{"compound": "Tb2Al", "space_group": "P63/mmc", "method": "PBEsol", "shear modulus G [GPa]": 25, "Young's modulus (Y) [GPa]": 65}
{"compound": "Na4CdP2", "space_group": "Pmn21", "method": "r2SCAN+rVV10", "theoretical Eg [eV]": 0.36}
{"compound": "Sn13Ga10Sr4(110) surface", "space_group": "I-43m", "method": "PBEsol", "surface energy per unit area [J/m²]": 0.52}
{"compound": "NbTa3O6(001) surface", "space_group": "P-1", "method": "r2SCAN", "surface energy per unit area [J/m²]": 1.06}
{"compound": "MoHfLi2O6", "space_group": "R3", "method": "r2SCAN+U", "mass density [g/cm^3]": 6.02, "energy relative to competing phases [meV per atom]": 89}
{"compound": "ZrHfCaN3", "space_group": "C2/m", "method": "PBEsol", "bulk modulus B [GPa]": 212}
{"compound": "Ca2Hg9Zn8", "space_group": "R-3m", "method": "r2SCAN", "mass density [g/cm^3]": 10.03, "energy relative to competing phases [meV per atom]": 133, "cohesive energy of the solid [eV per atom]": 1.14, "D(EF) [per eV per atom]": 0.42}
{"compound": "LaNiO4", "space_group": "P-1", "method": "Boltzmann equation in r2SCAN+U", "wave-like tunneling fraction of the lattice thermal conductivity at 300 K from the Boltzmann transport equation with r2SCAN+U [%]": 2.74, "r2SCAN+U average phonon linewidth-to-frequency ratio at 300 K [%]": 2.5}
{"compound": "SiTe2O8", "space_group": "P2/c", "method": "HSE06", "total magnetic moment per atom [μB per atom]": 0.00}
{"compound": "AuRa", "space_group": "Cmcm", "system": "wavelength: 633, thickness: 10", "method": "r2SCAN", "colour coordinate b*": 18, "chroma": 19, "total solar absorptance of a smooth, flat surface [%]": 48, "T_vis (daylight, 10 nm thick film) [%]": 54, "width of the hyperbolic energy window [eV]": 0.00, "polarization-dependent reflectance difference (633 nm) [points]": 7}
{"compound": "HfK2O3(111) surface", "space_group": "Pmc21", "method": "r2SCAN", "remark": "perhaps lowered by a distortion", "surface energy per unit area [J/m²]": 0.65}
{"compound": "Mo2Zr2SiC3", "space_group": "P63/mmc", "method": "PBEsol", "formation energy from the elements [eV per atom]": -0.59}
{"compound": "Nb2BaO4", "space_group": "Pmmn", "method": "HSE06", "theoretical Eg [eV]": 1.49}
{"compound": "CrB", "space_group": "Cmcm", "method": "r2SCAN", "formation energy from the elements [eV per atom]": -0.42, "measured": "formation enthalpy -75.4 kJ/mol (orthorhombic)"}
{"compound": "Hg4PtPd3(112) surface", "space_group": "I4/mmm", "method": "r2SCAN", "E_vac − EF [eV]": 4.58}
{"compound": "Mg9Ag6Sb8", "space_group": "F-43m", "system": "(210) surface", "method": "r2SCAN", "surface energy per unit area [J/m²]": 0.58}
{"compound": "K5O2Br3", "space_group": "C2/m", "method": "r2SCAN+rVV10", "volume per atom [Å³/atom]": 30.0}
{"compound": "LiGaAl3P3S2", "space_group": "Cmc21", "method": "r2SCANh", "theoretical minimum direct band gap [eV]": 3.01, "theoretical band gap in the presence of spin-orbit coupling [eV]": 2.96, "mass density [g/cm^3]": 2.58, "energy relative to competing phases [meV per atom]": 32}
{"compound": "double perovskite OsFeCa2O6", "method": "r2SCAN+U", "bulk modulus B [GPa]": 180}
{"compound": "TiNaKCl6", "space_group": "P21", "method": "r2SCAN+U+rVV10", "mass density [g/cm^3]": 2.41, "energy relative to competing phases [meV per atom]": 11}
{"compound": "Nb3LiO5F6", "space_group": "C2/c", "method": "r2SCANh", "total (electronic + ionic) dielectric constant": 21.7}
{"compound": "Al2Si5C5N2", "space_group": "R3m", "method": "r2SCAN+rVV10", "bulk modulus B [GPa]": 223}
{"compound": "Ti6OsTe2", "space_group": "P-62m", "method": "r2SCAN+rVV10", "total magnetic moment per atom [μB per atom]": 0.00}
{"compound": "InBiGe2Te6", "space_group": "R3", "method": "r2SCAN+rVV10", "total magnetic moment per atom [μB per atom]": 0.00}
{"compound": "BiSnRb", "space_group": "C2221", "method": "DD-r2SCANH with spin-orbit coupling", "offset of the lowest direct gap above the band gap computed with DD-r²SCANH [eV]": 0.06}
{"compound": "Al4Hf3C6", "space_group": "R-3m", "method": "r2SCAN", "shear modulus G [GPa]": 151, "Young's modulus (Y) [GPa]": 363}
{"compound": "Ho3AsSeS", "space_group": "C2/m", "method": "r2SCAN+rVV10, for the best-conducting or the mean polarisation", "lowest plasmon energy for the most conductive or the average polarisation [eV]": 2.11}
{"compound": "Re4Mg2Si5", "space_group": "Ibam", "method": "r2SCAN", "root mean square Fermi velocity [10⁵ m/s]": 2.87, "a-axis plasma energy ħω_p [eV]": 1.50, "b-axis plasma frequency [eV]": 1.29, "ωp,c [eV]": 3.14}
{"compound": "ZnO", "system": "temperature: 300", "method": "HSE06", "κL along c at 300 K (HSE06, phonon BTE) [W m⁻¹ K⁻¹]": 58.83, "measured": "thermal conductivity 54 W/(m K) (single crystal, along c, 300 K)"}
{"compound": "TiHfSc", "space_group": "P-6m2", "method": "r2SCAN", "volume per atom [Å³/atom]": 20.9}
{"compound": "Ni3CaO5", "space_group": "P21/m", "method": "r2SCAN", "bulk modulus B [GPa]": 147}
{"compound": "ScCuBaTe3", "space_group": "Cmcm", "method": "HSE06", "theoretical minimum direct band gap [eV]": 1.28}